First-principles data

| formula | space group | system | method | remark | isotropic ⁷³Ge hyperfine coupling a [MHz] | axial ⁷³Ge hyperfine coupling b (A∥ = a + 2b) [MHz] |
|---|---|---|---|---|---|---|
| zinc-blende SiGe | F-43m, #216 | H interstitial defect adjacent to the Si vacancy (H_{i}–V_{Si}), an ordered alloy, charge 0, spin 1/2, about Cs symmetry, nucleus: Ge with 3 Si at 2.39 to 2.40 Å, with the most spin | r²SCAN on HSE06 geometries | the isotropic part lacks core polarization | -140 | -20.8 |
| diamond-cubic Ge | Fd-3m | vacancy of Ge next to a vacancy of Ge, at the measured lattice, charge -3, spin 1/2, about C1 symmetry, nucleus: Ge with 3 Ge at 2.49 to 2.53 Å, 4.29 Å from the atom with the most spin | hybrid DFT (HSE06) | probably depends on the cell's size; sensitive to the k-mesh; rough, as it's sensitive to the k-mesh; the isotropic part lacks core polarization | 63.8 | 2.51 |